First-principles data

CaCu₂TeBr₂ in P2₁/c, no. 14 by HSEsol => calculated energy gap 0.46 eV
KRh₂GeP in Pnma, no. 62 by HSE06 => calculated energy gap 0.00 eV